Calculated properties

## Zr4Ti2BSb2 (space group Amm2, No. 38)
r2SCAN meta-GGA results
lattice constant a: 3.759 Å
lattice constant b: 12.68 Å
lattice constant c: 7.308 Å
density: 6.819 g/cm³
mean distance to the nearest neighbour: 2.683 Å
shortest distance from Zr to its first shell of neighbours: 2.558 Å

## Au2HgSnS2Te2 (space group Fmm2, No. 42)
optB88-vdW results
remark: doubtful: it includes the strain energy of another functional's geometry
formation energy: -0.06 eV per atom